r²SCAN+D3(BJ)-ATM+SOC gives the (0 0 1) face of Sc5Sb4S [I4/mmm] (t_film = 14.2 Å) (remark: doubtful: it includes the strain energy of another functional's geometry) a surface energy of 0.76 J/m2.

r²SCAN gives the (11-20) face of FeCo3Ni2 [P3m1] (t_film = 3.7 Å) a work function of 4.15 eV.

r²SCAN predicts that Ca2RuCuZn6 [C2/m] has a mean distance from Ca to its 22 nearest neighbours of 3.620 Å.

LDA predicts that CaYO4 [Cm] (remark: doubtful: it includes the strain energy of another functional's geometry) has a formation energy of -2.79 eV/atom.